DFT results

Si(001)-(2×1):H surface, apart from the reacting sites, reaction SiH2Cl* → SiH* + HCl(g) (elimination from an adsorbed fragment; the group's Cl leaves with one of its own H atoms) at the two atoms of one dimer (Si-SiH2Cl and Si-H), surface supercell of 2.36 nm²; ωB97M-V//r2SCAN+rVV10 with a CCSD(T) cluster correction (remark: not checked against measurements); reaction energy to the separated products: 2.88 eV; surface reaction energy excluding product desorption: 2.69 eV; desorption energy of the gas-phase product: 0.19 eV
amorphous SiO2 with 4.1 OH per nm², reaction [CHO2]* + Mo(CO)6 → [CHO2]Mo(CO)5* + CO at a full inhibitor layer of HCOOH (bound by HCOOH + OH* → CHO2* + H2O; 4.1 per nm²), 1.45 nm² cell; optB88-vdW//r2SCAN+rVV10 (remark: not checked against measurements; one patch of a glass that a learned potential made; the slab has a lower form); reaction energy before product desorption, relative to the separated reactants: 0.12 eV; E(separated products) − E(separated reactants): 0.37 eV
hydroxylated anatase TiO2(001), with 4.7 terminal OH per nm², etch step *Ti + *OH + HF(g) + HF(g) → *Ti-F + HF(g) + H2O(g) (HF turning OH into H2O, with a second HF as the proton's relay), 1.28 nm² cell; ωB97M-V//r2SCAN+rVV10 (remark: not checked against measurements; other bonds change too); energy of reaction between the separated reactants and the separated products: -0.42 eV; energy of the adsorbed product state with respect to the separated reactants: -1.09 eV; energy change on desorption of both gaseous products: 0.67 eV
RuH(PF3)* dissociation to RuH* + PF3* over the Ru/Si-terminated CsCl-type RuSi(110) slab; RPBE//rev-vdW-DF2 (remark: this method puts whole depositions too far uphill); ΔE of reaction with adsorbates at infinite separation: 0.42 eV
OSG (SiCOH) with one methyl group per Si atom (modeled as Si22C22O33H66), reaction Si-O + HF → Si-F + H-O of one molecule with one Si-O bond, scissile bond of 1.64 Å chosen to give a low-energy transition structure, attacked Si center bearing 2 O and 2 C, departing O 2-fold coordinated by Si with a bond angle of 137°; rev-vdW-DF2 on r2SCAN+rVV10 geometries (remark: the same calculation in r2SCAN+rVV10 missed its lab check on reaction energies; the glass is a bond-switching model); energy of the product minus that of the free molecule plus the empty glass: -0.20 eV
CH3CCH3* dissociation into CH3CCH2* and H* on the Si-terminated C49-TiSi2(021) surface (a < c < b); rev-vdW-DF2 (remark: not checked against measurements); ΔE of reaction with adsorbates at infinite separation: -0.29 eV
a-Si3N4 with 4.3 NH2/nm² and 4.3 NH/nm², reaction Ru(dmbd)(CO)3 → Ru(dmbd)(CO)2* + CO (Ru(dmbd)(CO)3 = tricarbonyl(2,3-dimethylbutadiene)ruthenium), supercell area of 1.16 nm²; HSE06-D3(BJ)//r2SCAN+rVV10 (remark: not checked against measurements; its edge-sharing tetrahedra may be unusually reactive; one patch of a glass that a learned potential made; the slab has a lower form); reaction energy before product desorption, relative to the separated reactants: -0.15 eV; E(separated products) − E(separated reactants): 0.03 eV; E_des of the gaseous product: 0.18 eV
TiN(111), with a full layer of NH in the places of the next N, reaction N-H* + N-TiCl3* → (N)2TiCl2* + HCl (later ligand exchange; following N-H* + TiCl4 → N-TiCl3* + HCl; the grafted Ti is bonded to one N and two NH of the surface), surface supercell of 0.93 nm²; RPBE//r2SCAN+rVV10 (remark: not checked against measurements); reaction energy to the separated products: 0.23 eV; surface reaction energy excluding product desorption: 0.42 eV; desorption energy of the gas-phase product: -0.19 eV
CH3OH* → CH3O* + H* step on the Si-terminated PtSi(011) slab (axes b < a < c); rev-vdW-DF2 (remark: not checked against measurements); ΔE of reaction with adsorbates at infinite separation: -1.47 eV
(110) CuCl, ligand transfer Cl* + H(Me2amd) → Me2amd* + HCl (Me2amd = N,N'-dimethylacetamidinate), which hands Me2amd to a top Cu atom (originally bonded to 3 Cl), cell area 1.60 nm²; ωB97M-V//r2SCAN+rVV10 (remark: not checked against measurements; the product has a lower form; the whole slab distorted, so it may not be the real surface); energy of reaction between the separated reactants and the separated products: 0.65 eV; desorption energy of the volatile product: 0.36 eV
amorphous HfO2 with 6.7 OH per nm², reaction O-H* + HfCp2Cl2 → O-Hf(C5H5)Cl2* + CpH (HfCp2Cl2 = dichlorobis(cyclopentadienyl)hafnium) at a full inhibitor layer of acetic acid (bound by AcOH + OH* → C2H3O2* + H2O; 6.7 per nm²), less one molecule per cell,, 1.19 nm² cell; HSE06-D3(BJ)//r2SCAN+rVV10 (remark: not checked against measurements; a surface atom is drawn up, over an unknown barrier; one patch of a glass that a learned potential made); reaction energy before product desorption, relative to the separated reactants: -0.86 eV; E(separated products) − E(separated reactants): -0.42 eV
decomposition of adsorbed CH2NC to adsorbed CH2 and CN over the Mo/N-terminated (001) surface of β-Mo2N; optB88-vdW//rev-vdW-DF2 (remark: not checked against measurements; the program warned about an electronic state); ΔE of reaction with adsorbates at infinite separation: -0.30 eV
reaction SiCl2OCH(CH2N(CH3)2)(CH3)* → SiClOCH(CH2N(CH3)2)(CH3)* + Cl* on Ni/Si-terminated NiSi(010) (axes b < a < c); optB88-vdW//rev-vdW-DF2 (remark: not checked against measurements; the surface itself rearranges); ΔE of reaction with adsorbates at infinite separation: -0.18 eV
CHCHCCH(a) → CHCHCC(a) + H(a) on CoSi2(110)-Co/Si; rev-vdW-DF2 (remark: not checked against measurements); ΔE of reaction with adsorbates at infinite separation: 0.90 eV
surface reaction SiHCH2CHCH2(a) → CH2CHCH2(a) + SiH(a) over Ni-terminated Ni2Si(100) (δ phase, axes b < a < c); RPBE//rev-vdW-DF2 (remark: not checked against measurements); ΔE of reaction with adsorbates at infinite separation: -0.01 eV
the reaction Al(CH3)2F* → Al(CH3)2* + F* on Al-terminated γ-TiAl(110); optB88-vdW//rev-vdW-DF2 (remark: this method puts whole depositions too far uphill); ΔE of reaction with adsorbates at infinite separation: 0.58 eV
surface reaction Ru(C2H5)(ads) + O(ads) → Ru(CH3CH)(ads) + OH(ads) on Ru(10-15); r2SCAN+rVV10//rev-vdW-DF2 (remark: this method puts whole depositions too far uphill); ΔE of reaction with adsorbates at infinite separation: 0.15 eV
the reaction Mo(C6H6)2* → Mo(cyclo[CCHCHCHCHCH])(C6H6)* + H* on Si-terminated tetragonal MoSi2(112); optB88-vdW//rev-vdW-DF2 (remark: this method puts whole depositions too far uphill); ΔE of reaction with adsorbates at infinite separation: -2.04 eV
dissociation of adsorbed AlH(CH3) into adsorbed AlH and CH3 on the Al-terminated RuAl(100) surface; rev-vdW-DF2 (remark: this method puts whole depositions too far uphill); ΔE of reaction with adsorbates at infinite separation: 0.14 eV
the reaction CH3CH(CH2)NCHCNC(CH2)CH2* → CH3CH(CH)NCHCNC(CH2)CH2* + H* on Ni(111); optB88-vdW//rev-vdW-DF2 (remark: not checked against measurements); ΔE of reaction with adsorbates at infinite separation: -0.11 eV
scission of surface-bound SiCl2(CH3)2 into surface-bound SiCl2CH3 and CH3 on Ir(111); rev-vdW-DF2 (remark: not checked against measurements); ΔE of reaction with adsorbates at infinite separation: -1.07 eV
the reaction CNH2* → NH2* + C* on Al-terminated θ-CuAl2(001); rev-vdW-DF2 (remark: not checked against measurements); ΔE of reaction with adsorbates at infinite separation: -1.03 eV
IrH(PF3)* → Ir(PF3)* + H* step on the Si-terminated IrSi(011) slab (axes b < a < c); rev-vdW-DF2 (remark: this method puts whole depositions too far uphill); ΔE of reaction with adsorbates at infinite separation: 0.36 eV
bare W(110) surface, reaction Ru(tmm)(CO)3 → Ru(tmm)(CO)3* (between the inhibitors; Ru(tmm)(CO)3 = tricarbonyl(trimethylenemethane)ruthenium) at a full inhibitor layer of ethanol (bound by EtOH → C2H5O* + ½ H2; 6.7 per nm²), less one molecule per cell,, supercell area of 1.48 nm²; optB88-vdW//r2SCAN+rVV10 (remark: not checked against measurements; the inhibitors move aside, over an unknown barrier; the reference layer relaxed to a lower form); reaction energy before product desorption, relative to the separated reactants: -1.45 eV